Computed values

At the HSE level, the (101̄0) surface plane of Ta₂AgAl₃ in P6₃/mmc, hexagonal (4.5 Å thick layer) shows a N(E) within ~0.2 eV of E_F of 0.702 states/eV per atom.
At the r²SCAN level, substitutional Hf on the Y site (Hf_Y) in alpha-YC₂ (on 1 of 8 sublattice sites) shows a N(E) within ~0.4 eV of E_F of 0.246 states/eV per atom.
According to SevenNet-0+D3(BJ) (machine-learned potential), the (112̄0) surface plane of ordered BaCd₀.₅Zn₀.₅OS in P3m1, trigonal (10.2 Å thick layer) has a surface energy per unit area of 0.60 J/m^2.
At the HSEsol level, the (112̄0) surface plane of LaRhGe in P6₃/mmc, hexagonal (4.2 Å thick layer) shows a computed VBM–CBM gap of 0.00 eV.
At the HSE level, the (101̄0) surface plane of Y₃MnAl₃Ge₂ in P6̄2m, hexagonal (17.9 Å thick layer) (remark: not the ground state) shows a N(E) within ~0.2 eV of E_F of 0.378 states/eV per atom, a spin polarization near the Fermi level of -5.60 % and a largest local spin magnetic moment μ_spin of 3.749 Bohr magnetons.
According to GGA-PBEsol, substitutional As on the O site (As_O) (site 2 of 3) in Ca₃MgO₄ in Pmmm, orthorhombic (on 1 of 16 sublattice sites) has a total magnetization of the cell of 1 Bohr magnetons and a largest local spin magnetic moment μ_spin of 0.426 Bohr magnetons.
According to HSE, FeCoNiAu3 in Pm has a magnetic moment of 1.07 μ_B/atom.
According to optB86b-vdW, the (100) surface plane of Pd₆Cu₂Ge in C2/m, monoclinic (8.0 Å thick layer) (remark: doubtful) has a N(E) within ~0.2 eV of E_F of 0.669 states/eV per atom.
At the SevenNet-l3i5 (machine-learned potential) level, a neutral Nd-site vacancy (V_Nd) in NdH₃O₃ in P6₃/m, hexagonal (relative to the pure elements, supercell of 28 atoms) shows an E_form of 12.98 eV.
According to r²SCAN, GaAl2N3 in I-4m2 has a V/N of 10.7 Å³ per atom.
According to GGA-PBEsol, a neutral Zr vacancy (site 1 of 2) in Zr4InC2Se in P-6m2 (32-atom cell, from the pure elements) has an E_form of 5.00 eV.
At the r²SCAN level, a neutral As-site vacancy (V_As) (site 4 of 5) in ordered In₀.₇₅Ga₀.₂₅As in P4̄m2, tetragonal (simulation box of 32 atoms) (remark: doubtful) shows a total magnetization of the cell of 0.481 Bohr magnetons and a largest local spin magnetic moment μ_spin of 0.051 Bohr magnetons.